compound	symmetry	method	remark	calculated direct band gap [eV]
HoNiSb	F-43m	HSE06, corrected for spin-orbit coupling	4f levels left out	1.46